DFT results

Rh4 cluster adsorbed on clean alpha-Al<sub>2</sub>O<sub>3</sub>(0001), lowest heaped or upright form / r²SCAN+rVV10 / minimum intra-cluster Rh-Rh bond length 2.44 angstrom / min. distance to a surface oxygen atom 2.19 angstrom / total Bader charge of the cluster -0.11 e / total Hirshfeld spin moment of the cluster 5.7 μB / cluster–substrate binding energy excluding the relaxation of the detached cluster (positive = bound) 4.58 eV
the gas-phase reaction S(NEt2)2 → S(NEt2) + NEt2 / PBE0-D3(BJ) (remark: not checked against measurements) / bond-breaking enthalpy at 298 K 182.7 kJ mol⁻¹ / entropy change of the reaction at 298 K and 1 bar 200 J/(mol K)